Simulation summary

According to DD-r2SCAN, a vacancy of O next to a vacancy of O in InGaZnO4 in P2/m (with its cations ordered, in its lowest form at each charge) (remark: not checked against measurements) has a relaxation volume in charge state 0 of -10.9 Å³, a rate of change of formation energy with (001) in-plane biaxial tensile strain at charge 0 of 257 meV/% and a formation energy change per unit tensile strain under [100] uniaxial stress, defect charge 0 of 94 meV/%.
At the r²SCAN level, F on O's site next to N on O's site in HfO2 in Pca21 (in its lowest form at each charge) (remark: not checked against measurements) shows a relaxation volume in charge state 0 of 2.3 Å³, a rate of change of formation energy with (001) in-plane biaxial tensile strain at charge 0 of -23 meV/% and a formation energy change per unit tensile strain under [100] uniaxial stress, defect charge 0 of 2 meV/%.
According to r²SCAN, Al at the C position in 4H-SiC in P6_3mc, No. 186 (in its lowest form at each charge) (remark: the same atoms are lower as another defect; not checked against measurements) has a relaxation volume (charge state -1, electron reservoir at the VBM) of 20.1 Å³, a relaxation volume at charge -1, Fermi level at the bottom of the conduction band of 19.7 Å³, a strain derivative of the defect formation energy, dE_f/dε, for biaxial tension in the (001) plane, q = -1, E_F at the VBM of -473 meV/% and a dE_f/dε (uniaxial stress ∥ [100], tensile ε > 0, q = -1, E_F = E_VBM) of -189 meV/%.
At the r²SCAN level, a complex of B at the Ga position and F at the N position in GaN (in its lowest form at each charge) (remark: not checked against measurements) shows a relaxation volume (charge state +2, electron reservoir at the VBM) of -3.7 Å³, a relaxation volume at charge +2, Fermi level at the bottom of the conduction band of 7.7 Å³, a strain derivative of the defect formation energy, dE_f/dε, for biaxial tension in the (001) plane, q = +2, E_F at the VBM of -42 meV/%, a minimum ∂E_form/∂ε over orientations, uniaxial tension along [100] with lateral relaxation, charge state +2, Fermi level at E_v of -50 meV/% and a max. dE_f/dε over orientations (uniaxial stress ∥ [100], tensile ε > 0, q = +2, E_F = E_VBM) of 58 meV/%.
According to DD-r2SCAN, a complex of substitutional As and a lattice vacancy in Si (in its lowest form at each charge) has a relaxation volume in charge state 0 of -13.8 Å³, a min. slope of formation energy vs. (001) biaxial tensile strain across orientational variants of the defect, charge 0 of 53 meV/%, a max. slope of formation energy vs. (001) biaxial tensile strain across orientational variants of the defect, charge 0 of 219 meV/%, a strain derivative of the defect formation energy for uniaxial stress along [110] (tensile strain positive), charge state 0, minimum over defect orientations of -4 meV/% and a maximum ∂E_form/∂ε over orientations, uniaxial tension along [110] with lateral relaxation, charge state 0 of 209 meV/%.
According to HSEsol, N on O's site next to interstitial H in alpha-Al2O3 in R-3c (in its lowest form at each charge) (remark: the pair may not be bound; not checked against measurements) has a relaxation volume (charge state -2, electron reservoir at the VBM) of 8.8 Å³, a relaxation volume at charge -2, Fermi level at the bottom of the conduction band of -7.0 Å³, a strain derivative of the defect formation energy, dE_f/dε, for biaxial tension in the (001) plane, q = -2, E_F at the VBM of -564 meV/%, a minimum ∂E_form/∂ε over orientations, uniaxial tension along [100] with lateral relaxation, charge state -2, Fermi level at E_v of -218 meV/% and a max. dE_f/dε over orientations (uniaxial stress ∥ [100], tensile ε > 0, q = -2, E_F = E_VBM) of -177 meV/%.
At the HSE level, a complex of Al at the Zn position and the Zn vacancy in ZnO (in the lowest form on its migration path) (remark: a rival form or path lies close; not checked against measurements) shows a relaxation volume (charge state -1, electron reservoir at the VBM) of -2.7 Å³ and a relaxation volume at charge -1, Fermi level at the bottom of the conduction band of -5.3 Å³.
According to r²SCAN, Cu in an interstitial position in m-ZrO2 (in the lowest form on its migration path) (remark: not checked against measurements) has a relaxation volume (charge state +1, electron reservoir at the VBM) of 5.8 Å³ and a relaxation volume at charge +1, Fermi level at the bottom of the conduction band of 6.0 Å³.